Simulation summary

Within harmonic transition-state theory on RPBE//rev-vdW-DF2, *CH3C(CH3)NCCH2 → *CH3C(CH2)NCCH2 + *H on CoSi2(111) (Si-terminated) is found to have a lg(k_fwd/s⁻¹) at 200 °C of 4.3, a lg(k_fwd/s⁻¹) at 300 °C of 5.6, a lg(k_fwd/s⁻¹) at 400 °C of 6.6 and a log10 k_b (s⁻¹ per site, unit coverages) at 300 °C of 5.5.
the reaction cyclo[CCHCHCHCH]* → cyclo[CCCHCHCH]* + H* on Si-terminated TaSi2(10-12) was studied in r2SCAN+rVV10//rev-vdW-DF2 (remark: not checked against measurements; the surface itself rearranges), where its energy change of the surface reaction, each species adsorbed on its own equals -0.44 eV.
Within optB88-vdW//rev-vdW-DF2, POF3 adsorbed on the Rh(211) surface (remark: the same calculation in rev-vdW-DF2 missed its lab check on binding energies; some starts fell apart, so it may be short-lived) is found to have a harmonic free energy of adsorption at 10 Pa and 200 °C of 0.35 eV, a harmonic free energy of adsorption at 10 Pa and 300 °C of 0.61 eV and a harmonic free energy of adsorption at 10 Pa and 400 °C of 0.86 eV.
Within scalar-relativistic MP2, a free pair of neutral boron and rubidium atoms (energy: CM frame, scattering: classical, potential: repulsive part, state: lowest found) (remark: not checked against measurements) is found to have a momentum-transfer cross section at 100 eV of 2.56 Å², a momentum-transfer cross section at 300 eV of 1.35 Å², a momentum-transfer cross section at 1000 eV of 0.582 Å² and a momentum-transfer cross section at 3000 eV of 0.236 Å².